DFT results

## amorphous InGaZnO4 of low density (4.75 g/cm³), O atom (bonded to 2 In, 1 Ga and 1 Zn; 2.57 Å from the defect) at interstitial H (charge -1; as H on metal; nearest metals Zn at 1.7 Å, In at 1.8 Å, Zn at 2.9 Å, In at 3.2 Å and Ga at 3.3 Å)
r2SCAN meta-GGA results
remark: not checked against measurements; a learned potential made the glass; usually not the lowest form at this charge; without the cell's charged background, about 0.2 eV higher per unit of positive charge; with the core hole its sign may differ
initial-state oxygen 1s core-electron binding energy minus its mean value in the film without defects: -0.04 eV
ΔEB(O 1s, initial state) with respect to the same site in the defect-free cell: -0.38 eV